Simulation summary

HfCu5Au6 (No. 71) / r2SCAN / volume-specific absorption cross-section σ_abs/V of a small sphere in H₂O (400–700 nm): 17 μm²/μm³ / volume-specific absorption cross-section σ_abs/V of a small sphere in H₂O (700–1350 nm): 4.3 μm²/μm³
RbCeIn2Cl6 (R3) / HSE06 / highest Ce on-site moment magnitude within atom-centered spheres: 0.98 μB
Y5Ag4Ga (No. 123) / r2SCAN / E_form: -0.4 eV/atom
CaBi2O4 (No. 12) / r2SCAN+rVV10 / elastic stiffness C46: 8.9 GPa
La3CoSn3 (No. 12) / r2SCAN / Co-projected spin moment magnitude from a calculation with spin-orbit coupling: 1.82 μB
Ga2SnBr6 (R3) / r2SCAN+rVV10 / energy above hull (E_hull): 4 meV per atom / atomisation energy per atom: 2.88 eV/atom / theoretical density: 4.20 g/cm^3 / E_form (SOC): -0.826 eV/atom
ScTa5Ru6 (Cmmm) / r2SCAN / average Bader volume of Sc: 9.3 Å³ / average Bader volume of Ta: 13.7 Å³ / average Bader volume of Ru: 18.6 Å³
Ti4Mo3Pt (No. 47) / r2SCAN / plasma frequency ω_p: 5.63 eV / rms band velocity at the Fermi level: 4.34 ×10⁵ m/s / ρ_0 × λ: 7.27 ×10⁻¹⁶ Ω m² / smallest principal plasma frequency: 4.58 eV / maximum plasma frequency: 6.69 eV / electrical resistivity times electron mean free path (ρ·λ) for transport along the best axis: 5.37 ×10⁻¹⁶ Ω m²
KGeAsSe3 (P21/m) / r2SCAN + SOC / valence-band spin splitting: 0.00 meV / valence-band spin-splitting constant: 0.00 eV Å / conduction-band spin splitting Δ_c: 0.00 meV / k-linear conduction-band spin-splitting coefficient: 0.00 eV Å
Sc5Hf3 (No. 25) / r2SCAN / elastic stiffness C11: 143 GPa / elastic stiffness C12: 39.9 GPa / elastic stiffness C13: 45.9 GPa / elastic stiffness C22: 134 GPa / elastic stiffness C23: 39.6 GPa / elastic stiffness C33: 130 GPa
Rb4Ce3ThS8 (No. 166) / r2SCAN+rVV10 / d_NN(Th–S): 2.83 Å / d_NN(Ce–S): 2.88 Å / d_NN(Rb–S): 3.31 Å
BaRhIrGe2 (No. 119) / r2SCAN / product of resistivity and electron mean free path along the least favourable axis: 40.1 ×10⁻¹⁶ Ω m²
C15H10KNO5 (No. 4) / r2SCAN+rVV10 / average Bader volume of K: 20.7 Å³ / average Bader volume of C: 8.9 Å³ / average Bader volume of O: 17.2 Å³ / average Bader volume of N: 10.9 Å³ / average Bader volume of H: 5.6 Å³
Ti2Pd3Pt3 (No. 194) / r2SCAN / average Bader volume of Ti: 9.2 Å³ / average Bader volume of Pd: 15.7 Å³ / average Bader volume of Pt: 17.9 Å³
K3DyY2S6 (C2/m) / r2SCAN+rVV10 / E_form: -2.2 eV/atom
NaRhBr4 (No. 12) / r2SCAN+rVV10 / conduction-band effective mass: 1.30 mₑ